DFT results

Task: estimate the r²SCAN result for the (011) facet of GaMn₆V₅ (Immm, No. 71).
Answer: surface energy 2.1 J/m2

Task: estimate the r2SCAN+rVV10 result for the (0001) facet of NiTe (R-3m, No. 166) (ISPIN = 1).
Answer: surface energy 0.3 J/m2

Task: estimate the r²SCAN result for the (110) facet of Cu₄Hf₂Ni₃ (C2/m, No. 12) (ISPIN = 1).
Answer: surface energy 2.3 J/m2

Task: estimate the r²SCAN result for the (211) facet of Pd₄Si₂Y (P4₂/mnm, No. 136).
Answer: surface energy 1.5 J/m2

Q: What does r2SCAN+rVV10 give for the (001) facet of Cd₃PdRb (Imma, No. 74)?
A: The surface energy is 0.6 J/m2.

Task: estimate the r2SCAN+rVV10 result for the (20-1) surface of Cs2WO4 (C2/m).
Answer: surface energy 0.2 J/m2

Q: What does r²SCAN give for the (110) surface of Ga3AlP4 (P-43m)?
A: The surface energy is 0.9 J/m2.

Task: estimate the r2SCAN+rVV10 result for the (0001) facet of F₆MgPd (R-3, No. 148).
Answer: surface energy 0.8 J/m2